Computed values

Calculations on the (11-20) surface of BeZnSTe [R3m] (7.8 Å film) with r2SCAN (remark: doubtful: it includes the strain energy of another functional's geometry) yield a surface energy per unit area of 0.0 J/m^2. Calculations on the (001) surface of rock-salt SnTe [Fm-3m] (12.8 Å film) with SCAN (remark: doubtful: it includes the strain energy of another functional's geometry) yield a surface energy per unit area of 0.2 J/m^2. With PET-OMat-S (machine-learned potential), we obtain for the (112̄0) face of InGaNSb [R3m] (5.8 Å film) a surface energy per unit area of 0.4 J/m^2. Calculations on the (100) face of ordered PbS₀.₂₅Se₀.₅Te₀.₂₅ [C2/m] (21.3 Å film) with PBE (remark: doubtful: it includes the strain energy of another functional's geometry) yield a surface energy per unit area of 0.4 J/m^2. Calculations on the (100) face of theta-alumina (11.6 Å film) with PET-OMAD-S (machine-learned potential) yield a surface energy per unit area of 0.7 J/m^2. Experiment gives Al2O3 (phase not stated) a mean surface energy of 0.905 J/m² (polycrystal). With SevenNet-l3i5 (machine-learned potential), we obtain for the (001) face of MnP-type palladium monosilicide [Pnma] (12.4 Å film) a surface energy per unit area of 1.2 J/m^2. Calculations on the (010) face of TlBS₃ [P2₁/c] (5.9 Å film) with PBEsol yield a surface energy per unit area of 0.1 J/m^2. Calculations on the (001) face of YGe₃ [Cmcm] (3.9 Å film) with r2SCAN yield a surface energy per unit area of 0.9 J/m^2. With SevenNet-l3i5 (machine-learned potential), we obtain for the (112̄0) face of ordered Ga₀.₅Al₀.₅Sb [R3m] (4.4 Å film) a surface energy per unit area of 0.4 J/m^2. With PBE, we obtain for the (112̄0) face of ordered In₀.₅Al₀.₅P₀.₅As₀.₅ [R3m] (12.4 Å film) a surface energy per unit area of 0.5 J/m^2. Calculations on the (110) surface of HfZr2CN2 [I4mm] (4.6 Å film) with SevenNet-0 (machine-learned potential) yield a surface energy per unit area of 1.2 J/m^2. With PBE, we obtain for the (112̄0) face of TiHfCN [R3m] (7.9 Å film) a surface energy per unit area of 3.0 J/m^2. With PBEsol, we obtain for the (001) face of RuNiSi₂ [P2₁] (9.1 Å film) a surface energy per unit area of 2.1 J/m^2. With EAM (force field), we obtain for the (101̄0) face of WMo₂ [P3̄m1] (11.5 Å film) a surface energy per unit area of 2.6 J/m^2. With SevenNet-0+D3(BJ) (machine-learned potential), we obtain for the (010) surface of InGaAlP3 [Cm] (5.9 Å film) a surface energy per unit area of 0.9 J/m^2. With r2SCAN, we obtain for the (010) face of PtNiGe₂ [Pmn2₁] (16.7 Å film) a surface energy per unit area of 1.7 J/m^2. With PET-OMAD-S (machine-learned potential), we obtain for the (010) face of In₃PAsSb [Cm] (8.7 Å film) a surface energy per unit area of 0.5 J/m^2. Calculations on the (010) surface of Sr2CuO3 [Immm] (8.0 Å film) with PBEsol yield a surface energy per unit area of 1.2 J/m^2. With RPBE, we obtain for the (112̄0) face of ordered ZnSe₀.₅Te₀.₅ [P3m1] (4.1 Å film) a surface energy per unit area of 0.2 J/m^2. With PBE, we obtain for the (110) surface of Ni2CuAl [Pmm2] (8.3 Å film) (remark: doubtful: it includes the strain energy of another functional's geometry) a surface energy per unit area of 1.4 J/m^2. Calculations on the (001) face of C54-titanium disilicide (4.3 Å film) with PBE (remark: doubtful: it includes the strain energy of another functional's geometry) yield a surface energy per unit area of 1.8 J/m^2. Calculations on the (110) surface of B2 RuZr [Pm-3m] (9.1 Å film) with PBE (remark: doubtful: it includes the strain energy of another functional's geometry) yield a surface energy per unit area of 2.1 J/m^2. With MACE-MPA-0+D3(BJ) (machine-learned potential), we obtain for the (101̄0) face of hexagonal zinc telluride [P6₃mc] (7.4 Å film) a surface energy per unit area of 0.4 J/m^2. Measurements on ZnTe (F-43m) find a surface energy of 0.56 J/m² ((110) face, fracture energy, fracture experiments). With PBE+D3(BJ), we obtain for the (10-10) surface of wurtzite InP [P63mc] (14.6 Å film) (remark: doubtful: it includes the strain energy of another functional's geometry) a surface energy per unit area of 0.7 J/m^2. Measurements on InP (F-43m) find a surface energy of 0.86 J/m² ((110) face, fracture surface energy).